## an isolated pair of neutral Cr and Ge atoms, lowest electronic state found, relative to the separate atoms
scalar-relativistic LDA results
remark: not checked against measurements
E_int at R = 1.2 Å: 37.63 eV
E_int at R = 1.3 Å: 22.77 eV
E_int at R = 1.4 Å: 13.45 eV
E_int at R = 1.5 Å: 7.495 eV
E_int at R = 1.6 Å: 3.665 eV
E_int at R = 1.8 Å: -0.296 eV

## Cl–Sb pair (neutral atoms, isolated), lowest-energy state found, with respect to the isolated atoms
scalar-relativistic Hartree-Fock results
remark: not checked against measurements
E_int at R = 1.2 Å: 69.93 eV
E_int at R = 1.3 Å: 47.19 eV
E_int at R = 1.4 Å: 31.07 eV
E_int at R = 1.5 Å: 19.80 eV
E_int at R = 1.6 Å: 12.07 eV
E_int at R = 1.8 Å: 3.379 eV

## an isolated pair of neutral N and Ca atoms, lowest electronic state found, relative to the separate atoms
scalar-relativistic CCSD(T) results
remark: not checked against measurements
E_int at R = 1.6 Å: 0.473 eV
E_int at R = 1.8 Å: -0.489 eV

## Ne–Pt pair (neutral atoms, isolated), lowest-energy state found, with respect to the isolated atoms
scalar-relativistic Hartree-Fock results
remark: not checked against measurements; lacks spin-orbit coupling, which matters here
E_int at R = 0.9 Å: 141.5 eV
E_int at R = 1 Å: 89.22 eV
E_int at R = 1.1 Å: 55.98 eV
E_int at R = 1.2 Å: 34.98 eV
E_int at R = 1.3 Å: 21.90 eV
E_int at R = 1.4 Å: 13.88 eV

## Cd–Re pair (neutral atoms, isolated), lowest-energy state found, with respect to the isolated atoms
scalar-relativistic PBE0 results
remark: not checked against measurements; lacks spin-orbit coupling, which matters here
E_int at R = 1.8 Å: 10.68 eV
E_int at R = 2 Å: 4.845 eV
E_int at R = 2.2 Å: 2.083 eV
E_int at R = 2.4 Å: 0.846 eV
E_int at R = 2.6 Å: 0.254 eV
E_int at R = 2.8 Å: -0.005 eV

## an isolated pair of neutral Li and Cl atoms, lowest electronic state found, relative to the separate atoms
scalar-relativistic CCSD(T) results
remark: not checked against measurements
E_int at R = 0.9 Å: 29.28 eV
E_int at R = 1 Å: 19.68 eV
E_int at R = 1.1 Å: 12.10 eV
E_int at R = 1.2 Å: 6.485 eV
E_int at R = 1.3 Å: 2.504 eV
E_int at R = 1.4 Å: -0.235 eV

## Ar–W pair (neutral atoms, isolated), lowest-energy state found, with respect to the isolated atoms
scalar-relativistic LDA results
remark: not checked against measurements; lacks spin-orbit coupling, which matters here
E_int at R = 2.8 Å: -0.011 eV
E_int at R = 3 Å: -0.062 eV
E_int at R = 3.25 Å: -0.080 eV

## Cl–Au pair (neutral atoms, isolated), lowest-energy state found, with respect to the isolated atoms
scalar-relativistic LDA results
remark: not checked against measurements
E_int at R = 0.7 Å: 616.8 eV
E_int at R = 0.8 Å: 367.7 eV
E_int at R = 0.9 Å: 221.0 eV
E_int at R = 1 Å: 135.1 eV
E_int at R = 1.1 Å: 83.72 eV
E_int at R = 1.2 Å: 51.87 eV

## Ti–Co pair (neutral atoms, isolated), lowest-energy state found, with respect to the isolated atoms
scalar-relativistic CCSD(T) results
remark: not checked against measurements
E_int at R = 0.25 Å: 6709.4 eV
E_int at R = 0.3 Å: 4292.9 eV
E_int at R = 0.35 Å: 2888.9 eV
E_int at R = 0.4 Å: 2039.0 eV
E_int at R = 0.45 Å: 1487.2 eV
E_int at R = 0.5 Å: 1067.0 eV

## Sr–Te pair (neutral atoms, isolated), lowest-energy state found, with respect to the isolated atoms
scalar-relativistic r²SCAN results
remark: not checked against measurements
E_int at R = 1.3 Å: 81.84 eV
E_int at R = 1.4 Å: 56.95 eV
E_int at R = 1.5 Å: 39.87 eV
E_int at R = 1.6 Å: 27.79 eV
E_int at R = 1.8 Å: 12.96 eV
E_int at R = 2 Å: 4.721 eV

## an isolated pair of neutral Na and Ba atoms, lowest electronic state found, relative to the separate atoms
scalar-relativistic CCSD(T) results
remark: not checked against measurements
E_int at R = 0.2 Å: 10688.5 eV
E_int at R = 0.25 Å: 6591.8 eV
E_int at R = 0.3 Å: 4386.5 eV
E_int at R = 0.35 Å: 3045.1 eV
E_int at R = 0.4 Å: 2151.9 eV
E_int at R = 0.45 Å: 1557.8 eV

## an isolated pair of neutral Mn and Fe atoms, lowest electronic state found, relative to the separate atoms
scalar-relativistic CCSD(T) results
remark: not checked against measurements
E_int at R = 0.6 Å: 549.5 eV
E_int at R = 0.7 Å: 295.6 eV
E_int at R = 0.8 Å: 168.1 eV
E_int at R = 0.9 Å: 97.45 eV
E_int at R = 1 Å: 56.24 eV
E_int at R = 1.1 Å: 32.00 eV

## O–Na pair (neutral atoms, isolated), lowest-energy state found, with respect to the isolated atoms
scalar-relativistic MP2 results
remark: not checked against measurements; less sure, as one determinant describes the pair poorly
E_int at R = 1.1 Å: 15.02 eV

## C–La pair (neutral atoms, isolated), lowest-energy state found, with respect to the isolated atoms
scalar-relativistic r²SCAN results
remark: not checked against measurements
E_int at R = 0.45 Å: 931.5 eV
E_int at R = 0.5 Å: 687.5 eV
E_int at R = 0.6 Å: 390.9 eV
E_int at R = 0.7 Å: 235.8 eV

## Br–Xe pair (neutral atoms, isolated), lowest-energy state found, with respect to the isolated atoms
scalar-relativistic MP2 results
remark: not checked against measurements
E_int at R = 1.4 Å: 54.92 eV
E_int at R = 1.5 Å: 38.32 eV
E_int at R = 1.6 Å: 26.94 eV
E_int at R = 1.8 Å: 13.63 eV
E_int at R = 2 Å: 6.736 eV
E_int at R = 2.2 Å: 3.184 eV

## an isolated pair of neutral Mg and Br atoms, lowest electronic state found, relative to the separate atoms
scalar-relativistic LDA results
remark: not checked against measurements
E_int at R = 1.2 Å: 34.53 eV
E_int at R = 1.3 Å: 23.16 eV
E_int at R = 1.4 Å: 14.88 eV
E_int at R = 1.5 Å: 8.907 eV
E_int at R = 1.6 Å: 4.682 eV
E_int at R = 1.8 Å: -0.225 eV

## Mg–Co pair (neutral atoms, isolated), lowest-energy state found, with respect to the isolated atoms
scalar-relativistic ωB97M-V results
remark: not checked against measurements
E_int at R = 1.6 Å: 5.080 eV
E_int at R = 1.8 Å: 2.328 eV
E_int at R = 2 Å: 0.899 eV
E_int at R = 2.2 Å: 0.213 eV

## Ca–W pair (neutral atoms, isolated), lowest-energy state found, with respect to the isolated atoms
scalar-relativistic r²SCAN results
remark: not checked against measurements
E_int at R = 0.7 Å: 621.5 eV
E_int at R = 0.8 Å: 369.7 eV
E_int at R = 0.9 Å: 225.1 eV

## S–W pair (neutral atoms, isolated), lowest-energy state found, with respect to the isolated atoms
scalar-relativistic PBE0 results
remark: not checked against measurements
E_int at R = 0.25 Å: 10912.6 eV
E_int at R = 0.3 Å: 6948.9 eV
E_int at R = 0.35 Å: 4646.5 eV
E_int at R = 0.4 Å: 3220.9 eV
E_int at R = 0.45 Å: 2273.8 eV
E_int at R = 0.5 Å: 1630.5 eV

## an isolated pair of neutral Ne and Fe atoms, lowest electronic state found, relative to the separate atoms
scalar-relativistic Hartree-Fock results
remark: not checked against measurements
E_int at R = 1 Å: 48.75 eV
E_int at R = 1.1 Å: 31.64 eV
E_int at R = 1.2 Å: 19.88 eV
E_int at R = 1.3 Å: 12.59 eV
E_int at R = 1.4 Å: 8.115 eV
E_int at R = 1.5 Å: 5.377 eV

## Os–Bi pair (neutral atoms, isolated), lowest-energy state found, with respect to the isolated atoms
scalar-relativistic Hartree-Fock results
remark: not checked against measurements
E_int at R = 1 Å: 383.3 eV
E_int at R = 1.1 Å: 248.3 eV

## an isolated pair of neutral Li and F atoms, lowest electronic state found, relative to the separate atoms
scalar-relativistic r²SCAN results
remark: not checked against measurements
E_int at R = 0.05 Å: 5698.4 eV
E_int at R = 0.07 Å: 3666.8 eV
E_int at R = 0.1 Å: 2222.4 eV
E_int at R = 0.125 Å: 1582.4 eV
E_int at R = 0.15 Å: 1172.3 eV
E_int at R = 0.2 Å: 690.5 eV

## an isolated pair of neutral He and Ar atoms, lowest electronic state found, relative to the separate atoms
scalar-relativistic PBE0 results
remark: the same calculation in r2SCAN missed its lab check on noble gases' repulsion below 80 eV
E_int at R = 1.2 Å: 10.61 eV
E_int at R = 1.3 Å: 7.653 eV
E_int at R = 1.4 Å: 5.458 eV
E_int at R = 1.5 Å: 3.855 eV
E_int at R = 1.6 Å: 2.699 eV
E_int at R = 1.8 Å: 1.295 eV

## an isolated pair of neutral He and Ba atoms, lowest electronic state found, relative to the separate atoms
scalar-relativistic ωB97M-V results
remark: not checked against measurements
E_int at R = 2.4 Å: 0.482 eV
E_int at R = 2.6 Å: 0.345 eV
E_int at R = 2.8 Å: 0.259 eV
E_int at R = 3 Å: 0.195 eV
E_int at R = 3.25 Å: 0.132 eV
E_int at R = 3.5 Å: 0.085 eV

## an isolated pair of neutral Sc and Ir atoms, lowest electronic state found, relative to the separate atoms
scalar-relativistic LDA results
remark: not checked against measurements; lacks spin-orbit coupling, which matters here
E_int at R = 1 Å: 129.3 eV
E_int at R = 1.1 Å: 75.51 eV
E_int at R = 1.2 Å: 42.38 eV
E_int at R = 1.3 Å: 21.73 eV
E_int at R = 1.4 Å: 8.966 eV
E_int at R = 1.5 Å: 1.224 eV

## K–Cu pair (neutral atoms, isolated), lowest-energy state found, with respect to the isolated atoms
scalar-relativistic LDA results
remark: not checked against measurements
E_int at R = 1.8 Å: 0.337 eV
E_int at R = 2 Å: -0.970 eV
E_int at R = 2.2 Å: -1.641 eV

## Hg–Tl pair (neutral atoms, isolated), lowest-energy state found, with respect to the isolated atoms
scalar-relativistic Hartree-Fock results
remark: not checked against measurements
E_int at R = 0.45 Å: 8389.5 eV
E_int at R = 0.5 Å: 5852.5 eV
E_int at R = 0.6 Å: 3103.3 eV
E_int at R = 0.7 Å: 1770.0 eV
E_int at R = 0.8 Å: 1052.4 eV
E_int at R = 0.9 Å: 648.4 eV

## an isolated pair of neutral N and Pt atoms, lowest electronic state found, relative to the separate atoms
scalar-relativistic CCSD(T) results
remark: not checked against measurements; lacks spin-orbit coupling, which matters here
E_int at R = 0.8 Å: 141.7 eV
E_int at R = 0.9 Å: 79.85 eV
E_int at R = 1 Å: 44.53 eV
E_int at R = 1.1 Å: 23.72 eV
E_int at R = 1.2 Å: 11.25 eV
E_int at R = 1.3 Å: 3.861 eV

## Se–Ag pair (neutral atoms, isolated), lowest-energy state found, with respect to the isolated atoms
scalar-relativistic ωB97M-V results
remark: not checked against measurements
E_int at R = 0.3 Å: 9748.1 eV
E_int at R = 0.35 Å: 6549.0 eV
E_int at R = 0.4 Å: 4625.2 eV
E_int at R = 0.45 Å: 3289.1 eV
E_int at R = 0.5 Å: 2341.7 eV
E_int at R = 0.6 Å: 1283.1 eV

## an isolated pair of neutral Na and Pt atoms, lowest electronic state found, relative to the separate atoms
scalar-relativistic MP2 results
remark: not checked against measurements
E_int at R = 0.5 Å: 1274.4 eV
E_int at R = 0.6 Å: 703.8 eV
E_int at R = 0.7 Å: 413.0 eV

## Ba–Hg pair (neutral atoms, isolated), lowest-energy state found, with respect to the isolated atoms
scalar-relativistic ωB97M-V results
remark: not checked against measurements
E_int at R = 1.5 Å: 47.60 eV
E_int at R = 1.6 Å: 33.12 eV
E_int at R = 1.8 Å: 16.67 eV
E_int at R = 2 Å: 8.857 eV
E_int at R = 2.2 Å: 4.978 eV
E_int at R = 2.4 Å: 2.876 eV

## Ge–Rb pair (neutral atoms, isolated), lowest-energy state found, with respect to the isolated atoms
scalar-relativistic r²SCAN results
remark: not checked against measurements
E_int at R = 1.3 Å: 44.84 eV
E_int at R = 1.4 Å: 30.63 eV
E_int at R = 1.5 Å: 21.02 eV
E_int at R = 1.6 Å: 14.48 eV
E_int at R = 1.8 Å: 6.916 eV
E_int at R = 2 Å: 3.226 eV